Calculated properties

| formula | symmetry | system | method | remark | result |
|---|---|---|---|---|---|
| the reaction 3 WOF4(g) + 3/2 CH3CH(CH3)OH(g) → W(s) + 2 WF6(g) + 9/2 CO(g) + 6 H2(g) | - | - | ωB97M-V with measured sublimation enthalpies | this method missed its lab check | change in enthalpy on reaction, ΔH, at 298 K 7.02 eV |
| C2H2* → CHC* + H* on Rh(100) | - | - | rev-vdW-DF2 | this method missed its lab check | activation energy from the adsorbed reactant 0.79 eV; transition-state level on the energy profile, with the gas-phase reactant as zero -2.55 eV |
| Dy2O3 | Ia-3 | interstitial Au, in the growth that favours it most, with chemical potentials relative to the elements of 0 eV for Au | r2SCAN with HSE06 band edges | a lower state may be missing; an unsure finite-size correction; the guest's 4f shell is frozen; not checked against measurements | energy of formation for net charge +4 with the electron chemical potential at the VBM -1.31 eV; energy of formation for net charge +3 with the electron chemical potential at the VBM -0.98 eV |
| CuAu-type In0.5Ga0.5As | - | As-site vacancy next to the H interstitial (V(As)–H(i)), In and Ga alternating plane by plane along (001) (real alloy close to random), in the +2 charge state, C2v | RPBE at r2SCAN's lattice | the structure may be metastable in r2SCAN | mean H–In distance over 2 neighbors of the defect H atom in a 64-site cell with one k-point 2.007 angstrom |
| H-covered Ag(111) at a coverage of 10.4 H atoms/nm², starting from the clean surface | - | reaction 1/2 H2(g) → H(surface), 0.86 nm² supercell | r2SCAN+rVV10 | this method missed its lab check | integral reaction energy at this coverage, averaged from zero coverage 0.10 eV; mean ΔE_rxn from 7.0 nm⁻² up to this coverage 0.14 eV |
| a-In–Ga–Zn–O with cation ratio In:Ga:Zn = 1:3:2 | - | Zn atom (bonded to 5 O; to 4 O without the defect; 2.35 Å from the defect) at interstitial H (charge -1; as a hydroxyl; nearest metals Zn at 2.4 Å, Zn at 2.4 Å, Zn at 2.4 Å, Ga at 2.6 Å and In at 2.7 Å) | r²SCAN | such values missed their lab check; a learned potential made the glass; metals trap two of the electrons, and in HSE06 such forms are almost never as stable as charge +1; includes a lasting rearrangement of the glass | ⁶⁷Zn quadrupolar coupling constant C_Q -21.1 MHz; quadrupolar asymmetry 0.87 |
| hydroxyl-terminated α-Al2O3(0001) at a bridging OH coverage of 15.3 nm⁻² | - | Ru atom (in a molecule with no bond to the surface; bonded to 10 C) of intact adsorbed (2,4-dimethylpentadienyl)(ethylcyclopentadienyl)ruthenium, coverage = 0.73/nm2 | r2SCAN ΔSCF on r2SCAN+rVV10 geometries | not checked against measurements; less sure for a transition metal in a compound | core-level Ru 3d5/2 binding-energy shift (relative to Ru bonded to 10 C in gaseous Ru(EtCp)(dmpd)) -0.81 eV; initial-state part of the Ru 3d5/2 shift (relative to Ru bonded to 10 C in gaseous Ru(EtCp)(dmpd)) -0.15 eV; final-state (screening) part of the Ru 3d5/2 shift (relative to Ru bonded to 10 C in gaseous Ru(EtCp)(dmpd)) -0.66 eV |
| H_i in the interfacial region of Al2O3 on Ge(001) | - | 0.0 Å into the amorphous Al2O3 from interface 2, the lower (001) face of Ge against Al2O3, bonded to 1 O at charge +1, bonded to 1 Ge at charge -1, Fermi level at the VBM of Ge, against H2 molecules | r²SCAN | one site in one model; its depth differs with its charge; not checked against measurements | formation energy (q = -1) 0.65 eV |
| cubic diamond (carbon) | - | substitutional Pt atom (PtC), net magnetization 0 μB (q = +2), 1 μB (q = +1) | DD-r2SCAN | - | ε(+2/+1) − E_v 1.29 eV; E_c − ε(+2/+1) 4.29 eV |
| ferroelectric orthorhombic hafnium(IV) oxide | - | F at the O position next to an O-site vacancy (FO–VO), charge 0, spin 1/2, on the O site with 3 Hf at a mean 2.10 Å and the O site with 4 Hf at a mean 2.18 Å, about C1 symmetry, nucleus: Hf with 7 O at 2.04 to 2.27 Å, 3.49 Å from the atom with the most spin | HSE | the electron may be partly the host's own | Voronoi spin population of the atom 0.006 electrons; integrated d spin density inside the atomic PAW sphere 0.006 electrons |
| interstitial F in amorphous Ga-Zn oxide (Ga:Zn = 1:2) | - | at a site where it rests at charge -1 as a fluoride ion, with F bonded to Zn at 2.00 Å, Zn at 2.15 Å, Zn at 2.24 Å, Fermi level at the conduction band minimum, against ½F2 | DD-PBE0 | a learned potential made the glass; not checked against measurements; one site in one model | defect formation energy, q = -1 -4.58 eV |
| clean Ta(110) | - | reaction Ni(CO)4 → Ni(CO)3* + CO* (dissociative adsorption), 1.23 nm² supercell | rev-vdW-DF2//r2SCAN+rVV10 | r2SCAN+rVV10 missed its lab check on barriers | activation barrier from the adsorbed state 0.47 eV; transition-state energy relative to the separated reactants -5.88 eV; reverse barrier height E_b,rev 0.10 eV |